Compound & Symmetry & System & Method & Remark & Result \\
\hline
Y$_{6}$VO$_{12}$ & R-3 & neutral Y vacancy defect ($\mathrm{Va_{Y}}$), 38-atom cell & DFT-r2SCAN & doubtful & density of states within about 0.4 eV of the Fermi level 0.129 states/eV per atom; net spin moment of the cell 5 μB; largest spin moment on one atom 0.724 μB \\
TiWNiCu & P4mm & Zr-on-Ti substitution (ZrTi), 25% Zr & vdW-DF-cx & doubtful: the average over energy may be far from the value at the Fermi level itself, and can even change the other way & density of states within about 0.4 eV of the Fermi level 0.881 states/eV per atom \\
Sr3Mg3Ga8 & C2/m & neutral Mg-on-Sr antisite (site 1 of 2), 28-atom cell & MS-B86bl & - & density of states within about 0.4 eV of the Fermi level 0.325 states/eV per atom \\
Zr$_{2}$Ti$_{2}$GeSi & P4mm & In-on-Si substitution (InSi), 1 in 4 & SOGGA & - & density of states within about 0.4 eV of the Fermi level 0.866 states/eV per atom \\
Zr$_{5}$TiZn$_{4}$ & P4/mmm & neutral Ti vacancy defect (VTi), 40-atom cell & vdW-DF3-opt1 & - & density of states within about 0.4 eV of the Fermi level 0.892 states/eV per atom \\
Hf$_{3}$Zr$_{3}$GaSb$_{2}$ & P-62m & - & DFT-PBEsol & - & density of states within about 0.4 eV of the Fermi level 0.419 states/eV per atom; shear modulus (Hill average) 66.58 GPa; Young's modulus (Hill average) 170.0 GPa; elastic constant C11 223.1 GPa; elastic constant C12 88.82 GPa; elastic constant C13 89.66 GPa \\
V5Co8 & R-3m & - & DFT-r2SCAN & doubtful & density of states within about 0.4 eV of the Fermi level 0.949 states/eV per atom; spin polarisation near the Fermi level -27.26 %; shear modulus (Hill average) 90.34 GPa; Young's modulus (Hill average) 229.9 GPa; elastic constant C11 327.2 GPa; elastic constant C12 125.0 GPa \\
Cu3Al4 & R-3m & Sn substituting for Al (next to 6 Al and 6 Cu), 2.78% Sn & optPBE-vdW & - & density of states within about 0.4 eV of the Fermi level 0.325 states/eV per atom \\